DFT results

Within r2SCAN, Y6SnSiC2 (space group Fm-3m) is found to have a mass per unit volume of 5.144 g/cc, a nearest-neighbor distance averaged over all atoms of 2.623 Å, a unit-cell edge length a of 9.688 Å and an avg. NN distance at the Si site (12 neighbors) of 3.425 Å.

Na2YSbS4 (space group P2/m) was studied in r2SCAN, where its mass per unit volume equals 3.510 g/cc, its nearest-neighbor distance averaged over all atoms equals 2.792 Å, its unit-cell edge length a equals 6.920 Å, its b equals 3.968 Å, its c-axis length equals 7.013 Å and its lattice parameter β (conventional cell) equals 109.0 °.

TiMoPtAl (space group Pmmm) was studied in r2SCAN, where its mass per unit volume equals 10.15 g/cc, its nearest-neighbor distance averaged over all atoms equals 2.634 Å, its unit-cell edge length a equals 3.242 Å, its b equals 4.153 Å, its c-axis length equals 4.445 Å and its avg. NN distance at the Pt site (12 neighbors) equals 2.809 Å.

Within HSE06, Pb2Zn2S3Te (space group Pm) is found to have a mass per unit volume of 5.966 g/cc, a nearest-neighbor distance averaged over all atoms of 2.489 Å, a unit-cell edge length a of 6.518 Å, a b of 4.156 Å, a c-axis length of 7.913 Å and a lattice parameter β (conventional cell) of 93.22 °.

Within r2SCAN, GaFeN8 (space group P-1) is found to have a mass per unit volume of 4.972 g/cc, a nearest-neighbor distance averaged over all atoms of 1.470 Å, a unit-cell edge length a of 3.957 Å, a b of 4.651 Å, a c-axis length of 4.748 Å and an avg. distance from Fe to its 6 NNs of 1.999 Å.

LiBiH6 (space group P312) was studied in r2SCAN, where its mass per unit volume equals 4.285 g/cc, its nearest-neighbor distance averaged over all atoms equals 1.905 Å, its unit-cell edge length a equals 4.702 Å, its c-axis length equals 4.491 Å and its avg. NN distance at the H site (2 neighbors) equals 1.927 Å.

Ta5Mo (space group C2/m) was studied in r2SCAN, where its mass per unit volume equals 15.73 g/cc, its nearest-neighbor distance averaged over all atoms equals 2.782 Å, its unit-cell edge length a equals 9.837 Å, its b equals 4.625 Å, its c-axis length equals 5.671 Å and its lattice parameter β (conventional cell) equals 125.1 °.

Within r2SCAN, TaSi2 (tantalum disilicide) (space group P4/nmm) is found to have a mass per unit volume of 8.549 g/cc, a nearest-neighbor distance averaged over all atoms of 2.567 Å, a unit-cell edge length a of 3.375 Å, a c-axis length of 8.085 Å and an average distance from the Si site to its first coordination shell of 2.628 Å. Experimentally, TaSi2 (hexagonal, P6222) has a density of 9.14 g/cm³ (theoretical density).

Within r2SCAN, Ni5Ag (space group P4/mmm) is found to have a mass per unit volume of 9.521 g/cc, a nearest-neighbor distance averaged over all atoms of 2.453 Å, a unit-cell edge length a of 2.563 Å, a c-axis length of 10.66 Å and an avg. NN distance at the Ni site (12 neighbors) of 2.522 Å.

Within r2SCAN, HfPdGe (space group Pnma) is found to have a mass per unit volume of 11.85 g/cc, a nearest-neighbor distance averaged over all atoms of 2.596 Å, a unit-cell edge length a of 6.636 Å, a b of 3.931 Å, a c-axis length of 7.685 Å and an avg. NN distance at the Ge site (9 neighbors) of 2.691 Å.

BiInF4 (space group C2/c) was studied in r2SCAN, where its mass per unit volume equals 5.678 g/cc, its nearest-neighbor distance averaged over all atoms equals 2.286 Å, its unit-cell edge length a equals 13.82 Å, its b equals 5.699 Å, its c-axis length equals 6.248 Å and its lattice parameter β (conventional cell) equals 108.1 °.

Within r2SCAN, TiTaCr4 (space group F-43m) (-2% biaxial strain parallel to (110)) is found to have a mass per unit volume of 9.192 g/cc, a nearest-neighbor distance averaged over all atoms of 2.519 Å, a minimum first-shell coordination distance d_min of Ti of 2.781 Å, a maximum first-shell Ti–neighbour separation r_max of 2.987 Å and a strain perpendicular to the (110) plane of 1.992 %.

Within r2SCAN, Ca2AuZn2 (space group Immm) is found to have a mass per unit volume of 6.056 g/cc, a nearest-neighbor distance averaged over all atoms of 2.804 Å, a unit-cell edge length a of 4.616 Å, a b of 5.174 Å, a c-axis length of 9.366 Å and an avg. NN distance at the Au site (4 neighbors) of 2.659 Å.

SrAg2Se2 (space group R-3m) was studied in HSE06, where its mass per unit volume equals 6.243 g/cc, its nearest-neighbor distance averaged over all atoms equals 2.773 Å, its unit-cell edge length a equals 4.366 Å, its c-axis length equals 22.30 Å and its shortest interatomic distance involving Ag equals 2.689 Å.

W4Ti2C3Si3 (space group P3m1) was studied in r2SCAN, where its mass per unit volume equals 10.44 g/cc, its nearest-neighbor distance averaged over all atoms equals 2.333 Å, its unit-cell edge length a equals 2.955 Å, its c-axis length equals 20.02 Å and its avg. NN distance at the Ti site (6 neighbors) equals 2.428 Å.

Within r2SCAN, Ba2SnPb3O6 (space group P1) is found to have a mass per unit volume of 7.100 g/cc, a nearest-neighbor distance averaged over all atoms of 2.219 Å, a unit-cell edge length a of 5.801 Å, a b of 6.222 Å, a c-axis length of 8.106 Å and an avg. distance from Sn to its 3 NNs of 2.065 Å.

Within HSE06, Li2Ga2SeSTe2 (space group P1) is found to have a mass per unit volume of 4.219 g/cc, a nearest-neighbor distance averaged over all atoms of 2.433 Å, a unit-cell edge length a of 6.022 Å, a b of 6.076 Å, a c-axis length of 6.902 Å and an avg. distance from Se to its 4 NNs of 2.496 Å.

NbTiMo2Si4 (space group Pm) was studied in r2SCAN, where its mass per unit volume equals 6.353 g/cc, its nearest-neighbor distance averaged over all atoms equals 2.519 Å, its unit-cell edge length a equals 4.857 Å, its b equals 3.992 Å, its c-axis length equals 6.003 Å and its lattice parameter β (conventional cell) equals 91.69 °.

Within r2SCAN, WRh3Al4 (space group Pmmm) is found to have a mass per unit volume of 9.099 g/cc, a nearest-neighbor distance averaged over all atoms of 2.568 Å, a unit-cell edge length a of 2.927 Å, a b of 4.337 Å, a c-axis length of 8.633 Å and an avg. NN distance at the W site (8 neighbors) of 2.644 Å.

Within r2SCAN, In3BN4 (space group P-43m) is found to have a mass per unit volume of 6.811 g/cc, a nearest-neighbor distance averaged over all atoms of 1.838 Å, a unit-cell edge length a of 4.646 Å, an avg. distance from B to its 4 NNs of 1.643 Å and an avg. distance from In to its 4 NNs of 2.163 Å.

Within r2SCAN, V2O3 (divanadium trioxide) (space group Immm) is found to have a mass per unit volume of 5.112 g/cc, a nearest-neighbor distance averaged over all atoms of 1.927 Å, a unit-cell edge length a of 3.092 Å, a b of 3.766 Å, a c-axis length of 8.362 Å and an avg. NN distance at the V site (6 neighbors) of 1.993 Å. In experiments on V2O3 (corundum, R-3c), the density is 4.87 g/cm³ (given as specific gravity).

Within r2SCAN, IrAl5 (space group Pmmm) is found to have a mass per unit volume of 6.072 g/cc, a nearest-neighbor distance averaged over all atoms of 2.664 Å, a unit-cell edge length a of 2.860 Å, a b of 3.788 Å, a c-axis length of 8.258 Å and an avg. NN distance at the Ir site (12 neighbors) of 2.724 Å.

SiF3 (space group Fm-3m) was studied in r2SCAN, where its mass per unit volume equals 2.401 g/cc, its nearest-neighbor distance averaged over all atoms equals 1.758 Å, its unit-cell edge length a equals 7.779 Å and its avg. NN distance at the Si site (6 neighbors) equals 1.945 Å.

In3Al2P4Sb (space group R3m) was studied in r2SCAN, where its mass per unit volume equals 4.242 g/cc, its nearest-neighbor distance averaged over all atoms equals 2.498 Å, its unit-cell edge length a equals 4.131 Å, its c-axis length equals 51.17 Å and its avg. NN distance at the P site (4 neighbors) equals 2.510 Å.

Within r2SCAN, In2Ga5AlN8 (space group P3m1) is found to have a mass per unit volume of 6.073 g/cc, a nearest-neighbor distance averaged over all atoms of 1.965 Å, a unit-cell edge length a of 3.256 Å, a c-axis length of 21.36 Å and an avg. NN distance at the N site (4 neighbors) of 1.999 Å.

Within r2SCAN, CaZnSe2 (space group R-3m) is found to have a mass per unit volume of 4.903 g/cc, a nearest-neighbor distance averaged over all atoms of 2.766 Å, a unit-cell edge length a of 3.985 Å, a c-axis length of 19.46 Å and an avg. NN distance at the Ca site (6 neighbors) of 2.925 Å.

Within r2SCAN, ZrSn3O8 (space group Immm) is found to have a mass per unit volume of 6.438 g/cc, a nearest-neighbor distance averaged over all atoms of 2.069 Å, a unit-cell edge length a of 6.448 Å, a b of 6.766 Å, a c-axis length of 6.802 Å and an avg. distance from Sn to its 6 NNs of 2.074 Å.

Within r2SCAN, CrFe4Ni (space group F-43m) is found to have a mass per unit volume of 7.217 g/cc, a nearest-neighbor distance averaged over all atoms of 2.517 Å, a unit-cell edge length a of 6.749 Å and an avg. NN distance at the Ni site (16 neighbors) of 2.830 Å.

Within PBEsol, HfSe2 (space group Fddd) is found to have a mass per unit volume of 7.466 g/cc, a nearest-neighbor distance averaged over all atoms of 2.640 Å, a unit-cell edge length a of 7.500 Å, a b of 10.75 Å, a c-axis length of 22.27 Å and an avg. distance from Hf to its 4 NNs of 2.643 Å. Experimentally, HfSe2 (P-3m1) has a density of 7.46 g/cm³.

ZnCd3S4 (space group P-43m) was studied in r2SCAN, where its mass per unit volume equals 4.629 g/cc, its nearest-neighbor distance averaged over all atoms equals 2.425 Å, its unit-cell edge length a equals 5.753 Å, its avg. distance from Zn to its 4 NNs equals 2.356 Å and its avg. distance from Cd to its 4 NNs equals 2.539 Å.

Within r2SCAN, LaAuS2O (space group P21) is found to have a mass per unit volume of 5.992 g/cc, a nearest-neighbor distance averaged over all atoms of 2.220 Å, a unit-cell edge length a of 5.168 Å, a b of 7.476 Å, a c-axis length of 6.286 Å and a lattice parameter β (conventional cell) of 108.3 °.

Within r2SCAN, SrO (strontium monoxide) (space group P42/mnm) is found to have a mass per unit volume of 3.810 g/cc, a nearest-neighbor distance averaged over all atoms of 2.408 Å, a unit-cell edge length a of 6.628 Å, a c-axis length of 4.111 Å and an avg. NN distance at the Sr site (4 neighbors) of 2.418 Å. Measurements on SrO (Fm-3m) find a density of 5.04 g/cm³.